Simulation summary

formula	symmetry	case	theory	result
AgBi2Te4	R-3m	-	DFT (r2SCAN)	formation energy -0.16 eV per atom
Li3Cu3Zn2Al6SeS13	P1	-	DFT (r2SCAN)	density 3.08 g/cc; energy relative to competing phases 42 meV atom⁻¹; E_coh per atom 4.06 eV per atom
As2OsSe	No. 1	temperature: 300, doping: 20	scattering in proportion to the density of states in r2SCAN with spin-orbit coupling	n-type Seebeck coefficient S (n = 10²⁰ cm⁻³, T = 300 K, scattering rate ∝ DOS) -22 μV K⁻¹; Seebeck coefficient at 300 K and a hole concentration of 10²⁰ cm⁻³ (scattering rate proportional to the DOS) 29 μV K⁻¹
La4Mg3W3O18	C2	Cd on La's site	the study of a defect (r2SCAN, against HSE06's band edges)	defect formation energy at mid-gap under the most favorable growth conditions 0.75 eV
Ca2Rh3Si	No. 166	-	DFT (r2SCAN)	formation energy -0.74 eV per atom
Cu5PdGe5O14(CO4)	P1	-	r2SCAN+U	calculated minimum direct energy gap 1.86 eV
CsPbF3	Cmcm	-	hybrid DFT (HSE06)	calculated band gap E_g 4.85 eV
Li3BN2	P21/c	-	a fit to the RPA's screening (on r2SCAN's bands)	screening parameter 1.30 Å⁻¹
Sb3Zr	No. 26	-	r2SCAN+D4	volume per atom 25.6 Å3/atom
Mg2O4Si	No. 227	-	HSEsol	magnetic moment per atom 0.00 μB per atom
O2Pb	No. 62	-	DFT (r2SCAN)	calculated minimum direct energy gap 0.17 eV
Al7Cu16In8ReS32	No. 81	-	hybrid DFT (HSE06)	magnetic moment per atom 0.00 μB per atom
CaGe2	No. 164	-	DFT (r2SCAN)	formation energy -0.54 eV per atom
AlPt8Si8Ti7	No. 216	-	DFT (r2SCAN)	formation energy -1.00 eV per atom
Hg8Mg7S8Se8Tc	No. 160	-	DFT (r2SCAN)	volume per atom 26.1 Å3/atom
cubic antiperovskite Ba3BiN	-	-	DFT (r2SCAN)	formation energy -0.98 eV per atom